## O_i in amorphous InGaZnO4 generated with a cooling rate of 3 K/ps, at a site where it rests at charge 0 as a peroxide ion, with O bonded to Ga at 2.04 Å, Zn at 2.13 Å, In at 2.27 Å, and O bonded to In at 2.16 Å, In at 2.20 Å
r²SCAN results
remark: a learned potential made the glass; not checked against measurements, and a related check on crystals missed; the RPA puts such levels lower in energy; one site in one model; includes a lasting rearrangement of the glass
transition level (0/2-) below E_c: 0.63 eV